First-principles data

RPBE predicts that the (10$\bar{1}$0) facet of hexagonal close-packed Zn (9.1 Å slab) has a density of states within about 0.4 eV of the Fermi energy of 0.321 states/eV per atom.
GGA-PBE predicts that a neutral Cu vacancy in Cu in Fm-3m (27-atom cell) has a density of states within about 0.4 eV of the Fermi energy of 0.264 states/eV per atom.
r2SCAN+D3(BJ)-ATM predicts that the Zr$_{Hf}$ defect in HfNbCN in R3m, No. 160 (Zr doping level: 14.3%) has a density of states within about 0.4 eV of the Fermi energy of 0.307 states/eV per atom.
GGA-PBE gives Mo$_3$CP$_2$ in R32, No. 155 a density of states within about 0.4 eV of the Fermi energy of 0.434 states/eV per atom.
PBE+rVV10L gives Pb substituting for Al (site 2 of 2) in dhcp Al in P63/mmc (1 in 36) a density of states within about 0.4 eV of the Fermi energy of 0.409 states/eV per atom.
GGA-PBE gives HfMoWTiO$_8$ in Pmmm, No. 47 a density of states within about 0.4 eV of the Fermi energy of 0.479 states/eV per atom, a spin polarization P close to the Fermi level of 34.73 % and a largest local spin magnetic moment μ$_{spin}$ of 1.454 μB.
GGA-PBEsol gives the Al$_{Ga}$ defect in BeTa$_3$Ga in C2/m, No. 12 (1/6 substitution) a density of states within about 0.4 eV of the Fermi energy of 0.521 states/eV per atom.
LDA gives Ta$_3$Pb$_3$Se$_4$S$_2$ in P321, No. 150 (remark: doubtful) a density of states within about 0.4 eV of the Fermi energy of 0.326 states/eV per atom.